{"compound": "reaction Ni(tmeda)(CH3)Cl* → Ni(tmeda)Cl* + CH3* on Al-terminated Ni2Al3(10-11)", "system": "tmeda: tetramethylethylenediamine", "method": "harmonic transition-state theory on RPBE//rev-vdW-DF2", "remark": "a bond is so stretched that an adsorbate may be little more than its pieces", "log10 of the forward rate constant in s⁻¹ (200 °C)": 10.4, "log10 of the forward rate constant in s⁻¹ (300 °C)": 10.9, "log10 of the forward rate constant in s⁻¹ (400 °C)": 11.2}
{"compound": "reaction Pt(CH3)3(Cp)* → Pt(CH3)2(Cp)* + CH3* on Si-terminated PtSi(011) (axes b < a < c) precovered with 5.7 I per nm²", "system": "slab cell with a surface area of 1.58 nm²", "method": "harmonic transition-state theory on optB88-vdW//rev-vdW-DF2", "remark": "the same calculation in rev-vdW-DF2 missed its lab check on clean surfaces' barriers; the surface itself rearranges; may be too fast, as any rise to the separated fragments isn't counted", "log10 of the forward rate constant in s⁻¹ (200 °C)": 0.5, "log10 of the forward rate constant in s⁻¹ (300 °C)": 2.6, "log10 of the forward rate constant in s⁻¹ (400 °C)": 4.0, "log10 of the reaction probability per collision from the gas (300 °C, if the layer doesn't block it)": -10.6}
{"compound": "reaction Ir(MeCp)(chd)* → Ir(chd)* + (MeCp)* on Ir(211) precovered with 7.7 O per nm²", "system": "1.82 nm² cell, chd: 1,3-cyclohexadiene", "method": "harmonic transition-state theory on r2SCAN+rVV10//rev-vdW-DF2", "remark": "the same calculation in rev-vdW-DF2 missed its lab check on clean surfaces' barriers; an adsorbate's ring lies on the surface, and has nearly left its metal; an adsorbed state may be short-lived; may be too fast, as any rise to the separated fragments isn't counted", "log10 of the forward rate constant in s⁻¹ (200 °C)": 12.4, "log10 of the forward rate constant in s⁻¹ (300 °C)": 12.4, "log10 of the forward rate constant in s⁻¹ (400 °C)": 12.4}
{"compound": "reaction Ta(CH3NCH2)(N(CH3)2)4* → Ta(N(CH3)2)4* + CH3NCH2* on N-terminated ε-TaN(10-11)", "method": "harmonic transition-state theory on optB88-vdW//rev-vdW-DF2", "remark": "the same calculation in rev-vdW-DF2 missed its lab check on barriers", "log10 of the forward rate constant in s⁻¹ (200 °C)": 10.7, "log10 of the forward rate constant in s⁻¹ (300 °C)": 11.2, "log10 of the forward rate constant in s⁻¹ (400 °C)": 11.5, "log10 of the backward rate constant in s⁻¹ (300 °C, per site at unit coverages)": -8.5}
{"compound": "the reaction MoCl5* + H* → MoCl4* + HCl* on Si-terminated Mo3Si(110) precovered with 14.8 H per nm²", "system": "1.35 nm² cell", "method": "harmonic transition-state theory on rev-vdW-DF2", "remark": "this method missed its lab check on clean surfaces' barriers; the layer rearranges into a higher form than its reference, and a lower one may exist; only an estimate, as no saddle converged; may be too fast, as any rise to the separated fragments isn't counted", "log10 of the forward rate constant in s⁻¹ (200 °C, per site at unit coverages)": -0.4, "log10 of the forward rate constant in s⁻¹ (300 °C, per site at unit coverages)": 2.2, "log10 of the forward rate constant in s⁻¹ (400 °C, per site at unit coverages)": 4.0}
{"compound": "adsorbed CH₃C(CH₂)NH₂ → adsorbed CH₃C(CH)NH₂ + adsorbed H on θ-CuAl₂(101) with Al/Cu termination", "method": "harmonic transition-state theory on RPBE//rev-vdW-DF2", "log10 of the forward rate constant in s⁻¹ (200 °C)": 2.3, "log10 of the forward rate constant in s⁻¹ (300 °C)": 4.3, "log10 of the forward rate constant in s⁻¹ (400 °C)": 5.6, "log10 of the backward rate constant in s⁻¹ (300 °C, per site at unit coverages)": 5.6, "log10 of the reaction probability per collision from the gas (300 °C)": -11.0}
{"compound": "surface reaction CH₃OH_ads → CH₂OH_ads + H_ads on Rh(111) with 11.9 × 10¹⁴ cm⁻² of preadsorbed O", "system": "slab cell with a surface area of 1.01 nm²", "method": "harmonic transition-state theory on optB88-vdW//rev-vdW-DF2", "remark": "the same calculation in rev-vdW-DF2 missed its lab check on clean surfaces' barriers; the barrier may be too high, as the path starts above the reactants' lowest state", "log10 of the forward rate constant in s⁻¹ (200 °C)": 1.8, "log10 of the forward rate constant in s⁻¹ (300 °C)": 3.8, "log10 of the forward rate constant in s⁻¹ (400 °C)": 5.2}
{"compound": "the reaction Ti(CH3)2Cp2* → Ti(CH3)Cp2* + CH3* on Si/Ti-terminated C54-TiSi2(131) (axes a < b < c)", "method": "harmonic transition-state theory on optB88-vdW//rev-vdW-DF2", "remark": "the same calculation in rev-vdW-DF2 missed its lab check on barriers; the barrier may be too low, as DFT didn't follow the whole path", "log10 of the forward rate constant in s⁻¹ (200 °C)": 10.0, "log10 of the forward rate constant in s⁻¹ (300 °C)": 10.7, "log10 of the forward rate constant in s⁻¹ (400 °C)": 11.1, "log10 of the reaction probability per collision from the gas (300 °C)": 0.0}
{"compound": "reaction Ru(EtCp)2* → Ru(cyclo[C(CH2CH3)CCHCHCH])(EtCp)* + H* on Ru(10-15) precovered with 5.9 CO per nm²", "system": "slab cell with a surface area of 1.69 nm²", "method": "harmonic transition-state theory on optB88-vdW//rev-vdW-DF2", "remark": "the same calculation in rev-vdW-DF2 missed its lab check on clean surfaces' barriers; an adsorbate's ring lies on the surface, and has nearly left its metal; the barrier may be too low, as DFT didn't follow the whole path; may be too fast, as any rise to the separated fragments isn't counted", "log10 of the forward rate constant in s⁻¹ (200 °C)": 11.6, "log10 of the forward rate constant in s⁻¹ (300 °C)": 11.9, "log10 of the forward rate constant in s⁻¹ (400 °C)": 12.1}
{"compound": "the reaction NiCp2* → Ni(Cp)* + (Cp)* on Ni/Si-terminated NiSi(111) precovered with 2.6 N(CH3)2 per nm²", "system": "1.54 nm² cell", "method": "harmonic transition-state theory on optB88-vdW//rev-vdW-DF2", "remark": "the same calculation in rev-vdW-DF2 missed its lab check on clean surfaces' barriers; only an estimate, as no saddle converged; may be too fast, as any rise to the separated fragments isn't counted", "log10 of the forward rate constant in s⁻¹ (200 °C)": -0.2, "log10 of the forward rate constant in s⁻¹ (300 °C)": 2.1, "log10 of the forward rate constant in s⁻¹ (400 °C)": 3.7}
{"compound": "reaction Mo((CH3)3CN)2Cl2* → Mo((CH3)3CN)Cl2* + (CH3)3CN* on Mo(110) precovered with 2.3 (CH3)3CN per nm²", "system": "slab cell with a surface area of 1.75 nm²", "method": "harmonic transition-state theory on RPBE//rev-vdW-DF2", "remark": "it may split as it lands; the barrier may be too high, as the path starts above the reactants' lowest state; may be too fast, as any rise to the separated fragments isn't counted; the reactant is unbound in this method, so this means little", "log10 of the forward rate constant in s⁻¹ (200 °C)": -9.1, "log10 of the forward rate constant in s⁻¹ (300 °C)": -5.4, "log10 of the forward rate constant in s⁻¹ (400 °C)": -2.8}
{"compound": "Si₂Cl₆* dissociation to 2 SiCl₃* on NbSi₂(101̄2) (Si-terminated) with a preadsorbed CH₃ coverage of 6.5 nm⁻²", "system": "slab cell with a surface area of 1.53 nm²", "method": "harmonic transition-state theory on optB88-vdW//rev-vdW-DF2", "remark": "the same calculation in rev-vdW-DF2 missed its lab check on clean surfaces' barriers; the surface itself rearranges; the layer rearranges into a higher form than its reference, and a lower one may exist; may include a further rebuilding of the surface; may be too fast, as any rise to the separated fragments isn't counted; further bonds break past the saddle", "log10 of the forward rate constant in s⁻¹ (200 °C)": -5.7, "log10 of the forward rate constant in s⁻¹ (300 °C)": -2.6, "log10 of the forward rate constant in s⁻¹ (400 °C)": -0.3}